Computed values

## MgY₃N (Pm-3m)
GGA-PBEsol results
atomic volume: 22.4 Å³ per atom